Calculated properties

Within r2SCAN+rVV10, the interface between Ag(001) and N-terminated ε-TaN-structured TaN(11−21) is found to have an interfacial work of separation of 1.62 J/m^2, an adhesion work (no more than twice the surface energy of the metal) of 1.62 J/m^2, a Young's contact angle of 75 deg and a vertical distance across the interface of 1.69 Å.

the TiB–SiGe(001) interface was studied in r2SCAN with HSE06 band edges (remark: this method failed its lab check), where its Schottky barrier to the conduction band equals 0.59 eV and its Schottky barrier to the valence band equals 0.44 eV.

Within r2SCAN with HSE06 band edges, the Er3Si5–Si(001) interface, with La segregated at the interface (remark: this method failed its lab check; 4f levels left out) is found to have a Schottky barrier to the conduction band of 0.12 eV and a Schottky barrier to the valence band of 0.99 eV.

the K–AlN(000-1) interface was studied in r²SCAN, where its areal energy density of the interface equals 2.24 J/m^2.

the Os–InAs(110) interface was studied in r²SCAN, where its areal energy density of the interface equals 1.76 J/m^2.

Within HSE06 with r2SCAN's spin-orbit shift, a MoTeSe/WSSe heterobilayer is found to have a theoretical Eg(WSSe) of 1.904 eV and a theoretical Eg(MoTeSe) of 1.592 eV.

Within r2SCAN with HSE06 band edges, the interface between AlGa and a-ZrO2 (remark: a learned potential made the glass; doubtful) is found to have a Schottky barrier to the valence band of 4.157 eV.

Within r2SCAN+rVV10, GeAsSe(001) covered by hexagonal C(0001) is found to have a shortest interatomic distance across the interface of 3.29 Å and an interface dipole of -0.17 eV.

4H-SiC covered by a-Ge0.6Ga0.4O1.8 was studied in r2SCAN with hybrid band edges (remark: a learned potential made the glass; this method failed a lab check: barrier for electrons), where its CBO (Ge0.6Ga0.4O1.8 relative to 4H-SiC) equals -0.292 eV.

Within r2SCAN+rVV10, K2Pt(110) covered by TmIn3(110) (remark: this method failed a lab check: work of separation) is found to have an interfacial work of separation of 1.33 J/m^2.

antimony replacing silicon at the interface between NiSi(010) and Si(001) (0.84×10¹⁴/cm²) was studied in r²SCAN (remark: an idealized interface; this method failed its lab check), where its electron Schottky barrier height shift, doped minus undoped equals -0.11 eV.

Within r2SCAN+rVV10 with HSE06 band edges, P-4m2 AlInP2(112) [zincblende (110)] on P-4m2 InGaAs2(100) [zincblende (110)], fit 4 (remark: not checked against measurements) is found to have a VBO (AlInP2 relative to InGaAs2) of -0.89 eV and a CBO (AlInP2 relative to InGaAs2) of 0.74 eV.

Within r2SCAN with HSE06 band edges, the TiRh3–Ge(111) interface (remark: this method failed its lab check) is found to have a Schottky barrier to the conduction band of 0.63 eV and a Schottky barrier to the valence band of 0.02 eV.

Within r2SCAN+rVV10, Cmcm ZrSi2(010) on P-31m SrSb2O6(10-12) is found to have a shortest interatomic distance across the interface of 1.92 Å and an interface dipole of 0.15 eV.

Sr2GeSe4(100) covered by ZrSiS(001) was studied in r2SCAN+rVV10 (remark: this method failed a lab check: work of separation), where its interfacial work of separation equals 0.35 J/m^2.

AlGa3N4(010) [wurtzite (11-20)] on Sr3BiN(100) was studied in r2SCAN+rVV10 with HSE06 band edges, where its VBO (AlGa3N4 relative to Sr3BiN) equals -2.57 eV and its CBO (AlGa3N4 relative to Sr3BiN) equals 0.43 eV.